DFT-HSE06 predicts that HfAgPtZn (I$\bar{4}$m2, No. 119) has an atomic volume of 16.9 Å3/atom.
PET-MAD-S 1.6 (machine-learned potential) predicts that InAl$_3$SbAs$_3$ (P3m1, No. 156) has a C$_{44}$ of 26.30 GPa, a Poisson's ratio from the Hill-averaged bulk and shear moduli of 0.275, a theoretical Vickers hardness (H$_v$, empirical model) of 4.840 GPa, a speed of sound (longitudinal, polycrystalline) of 4.872 km s⁻¹, a S-wave velocity of the polycrystalline material of 2.712 km s⁻¹ and a Θ$_D$ (elastic) of 304.2 K.
DFT-PBEsol predicts that HgGa2S2Se2 (C2) (at 3 GPa) has a min. optical phonon freq. at Γ (imag. as negative) of 49.09 cm⁻¹.
PBE0 gives rhombohedral Pb5SSeTe3 (R3m, rhombohedral) an atomic volume of 31.8 Å3/atom.